dissociation of adsorbed CNH₂ into adsorbed NH₂ and adsorbed C on the Si-terminated (112) surface of tetragonal MoSi₂ was studied in harmonic transition-state theory on optB88-vdW//rev-vdW-DF2 (remark: the same calculation in rev-vdW-DF2 missed its lab check on barriers), where its log10 of the forward rate constant in s⁻¹ (200 °C) equals 1.8, its log10 of the forward rate constant in s⁻¹ (300 °C) equals 3.6 and its log10 of the forward rate constant in s⁻¹ (400 °C) equals 5.0.

Within RPBE ΔSCF on r2SCAN+rVV10 geometries, a C atom (bonded to 2 H and 2 C; one of 2 alike) of intact adsorbed Ru(EtCp)2 on clean Ru(0001) (adsorption density 0.99 nm⁻²) (remark: its lab check passed, but had no case like this; at best metastable, as a reacted form is lower) is found to have a core-level C 1s binding energy (from the Fermi level, calibrated to one measured line) of 285.07 eV.